{"formula": "Na2MoBr6", "sg": "R-3", "case": "-4.5% uniaxial strain along [11-20], other dimensions held", "xc": "SOGGA", "density of states within about 0.2 eV of the Fermi energy [states/eV per atom]": 0.584, "spin polarisation in the vicinity of the Fermi level [%]": 100, "largest local magnetic moment (spin contribution) [Bohr magnetons]": 1.690}
{"formula": "triclinic Cd₂Hg₂Se₂TeS", "sg": "P1", "xc": "DFT (PBEsol)", "Hill shear modulus [GPa]": 14.46, "Young's modulus E in the Hill approximation [GPa]": 39.61, "Poisson's ratio from the Hill-averaged bulk and shear moduli": 0.369, "polycrystalline P-wave velocity [km/s]": 3.208, "shear sound speed (polycrystalline) [km/s]": 1.462, "Θ_D (elastic) [K]": 159.8}
{"formula": "orthorhombic Bi₄Se₃O₄", "sg": "Amm2", "case": "ε_biax = -2.4% in the (010) plane", "xc": "DD-RSH-CAM", "calculated band gap [eV]": 1.17}
{"formula": "rhombohedral BeRb₂Cs₂P₂", "sg": "R-3m", "xc": "BEEF-vdW", "average volume per atom [Å3/atom]": 40.3}
{"formula": "trigonal In₃Sc₂AlN₆", "sg": "P3m1", "xc": "r2SCAN+rVV10", "calculated direct band gap [eV]": 2.179}
{"formula": "IrAg7", "sg": "Fm-3m", "case": "+3% biaxial strain in the (001) plane", "xc": "DFT-LDA", "calculated band gap [eV]": 0.00}
{"formula": "tetragonal Mn₂Sr₂OTe₂F₂", "sg": "I4/mmm", "xc": "SevenNet-l3i5 (machine-learned potential)", "Hill shear modulus [GPa]": 29.79, "Young's modulus E in the Hill approximation [GPa]": 76.86, "Poisson's ratio from the Hill-averaged bulk and shear moduli": 0.290, "polycrystalline P-wave velocity [km/s]": 4.359, "shear sound speed (polycrystalline) [km/s]": 2.369, "Θ_D (elastic) [K]": 286.8}
{"formula": "cotunnite HfO₂", "sg": "Pnma", "case": "(001)-plane biaxial strain: +2.4%, cell clamped out of plane", "xc": "r2SCAN+SOC", "calculated band gap [eV]": 3.93, "observed": "unstrained HfO2 (phase not stated): band gap = 5.8 eV"}
{"formula": "Y5AlSb6", "sg": "R3", "xc": "r2SCAN-L", "calculated band gap [eV]": 0.00}
{"formula": "tetragonal AuKSe₂", "sg": "P4/mbm", "case": "ε_biax = -3% in the (100) plane", "xc": "DFT (PBEsol)", "lowest zone-center optical phonon frequency (negative if imaginary) [cm⁻¹]": 22.50}
{"formula": "trigonal Mo₃TiS₄Te₄", "sg": "P3m1", "case": "uniaxial [11-20] strain of -1%", "xc": "HSE06+D3(BJ)", "density of states within about 0.4 eV of the Fermi energy [states/eV per atom]": 0.181, "strain-induced change in total energy [meV atom⁻¹]": 0.593, "longitudinal stress in uniaxial tension (+) or compression (−) [GPa]": -1.201}
{"formula": "orthorhombic AgPtRu₂", "sg": "Pmmm", "xc": "PET-OMAD-S (machine-learned potential)", "bulk modulus [GPa]": 219}
{"formula": "Ti2FeH2", "sg": "I4/mmm", "xc": "r2SCAN+rVV10", "average volume per atom [Å3/atom]": 9.3}
{"formula": "ScCu2In3", "sg": "P6/mmm", "xc": "PET-OMat-S (machine-learned potential)", "bulk modulus [GPa]": 73}
{"formula": "tetragonal Pd₃NiNb₄Hf₄", "sg": "I4mm", "xc": "DFT (PBEsol)", "average volume per atom [Å3/atom]": 17.3}
{"formula": "La6Sb2Se3S", "sg": "C2", "xc": "hybrid DFT (HSE06)", "average volume per atom [Å3/atom]": 29.8}